Crystal & System & Theory & Remark & ¹⁷O a$_{iso}$ [MHz] & ¹⁷O hyperfine tensor eigenvalue closest to zero [MHz] & Intermediate-magnitude principal component of the oxygen-17 hyperfine interaction [MHz] & Largest-magnitude principal value of the ¹⁷O hyperfine tensor [MHz] \\
\hline
a-InGaZnO$_{4}$ (low density, 5.24 g/cc) & O atom (neighbours Zn at 2.04 Å (which has 4 O), Zn at 2.09 Å (4 O), Zn at 2.09 Å (4 O), In at 2.18 Å (5 O); 2.44 Å from the defect) at interstitial H (charge 0; as H on metal; nearest metals Zn at 1.7 Å, In at 2.2 Å, Zn at 2.5 Å, Ga at 2.8 Å and In at 3.1 Å) & HSE06 on r2SCAN geometries & a learned potential made the glass; the structure isn't a minimum in HSE06; this form is never the stable one in HSE06 & -39.2 & -12.8 & -13.1 & -91.8 \\